r2SCAN run on Ca₃SbN (P6₃/mmc) finished: electron density-of-states effective mass = 0.80 mₑ, m*_e along the lightest axis = 0.44 mₑ, largest principal value of the conduction-band effective mass tensor = 0.61 mₑ, splitting between the lowest and next conduction bands at the conduction band minimum = 0.00 eV, density of states effective mass of holes m_dh = 0.31 mₑ, lowest hole effective mass in any crystal direction = 0.21 mₑ